Computed values

| Crystal | Space group | Case | Functional | Bond length Cl-O (at the defect) [Å] |
|---|---|---|---|---|
| monoclinic ZrO2 | P21/c | Cl on O's site next to Sc on Zr's site, charge +2, at a 3-fold site of O, C1 symmetry | HSE06 at r²SCAN's lattice | 1.670 |